ligand redistribution MoOCl4(g) + Si2H6(g) → MoH(O)Cl3(g) + SiH3SiH2Cl(g)
functional: transition-state theory with Eckart tunneling on PBE0-D3(BJ)//ωB97X-D3(BJ)
remark: not checked against measurements; part of the path wasn't followed, so the barrier may be higher
log10 of the high-pressure-limit rate constant (cm³ molecule⁻¹ s⁻¹) at 100 °C: -23.9
log10 of the high-pressure-limit rate constant (cm³ molecule⁻¹ s⁻¹) at 200 °C: -21.9
log10 of the high-pressure-limit rate constant (cm³ molecule⁻¹ s⁻¹) at 300 °C: -20.6
log10 of the high-pressure-limit rate constant (cm³ molecule⁻¹ s⁻¹) at 400 °C: -19.6

Co [P6_3/mmc], substitutional Mn solute on the Co site at the core of a basal-slip ⟨a⟩ edge dislocation, 1/3⟨11-20⟩(0001) slip system, line direction ξ = ⟨1-100⟩, 1 defect per 8.7 Å of line length
functional: RPBE
nearest-neighbor distance of Mn at the dislocation core: 2.47 angstrom
Löwdin Q(Mn), core site: 0.26 e
separation between the most favourable binding site and the centre of the dislocation core: 3.1 angstrom
excess Voronoi cell volume at its preferred segregation site in the solute-free core: 6.3 %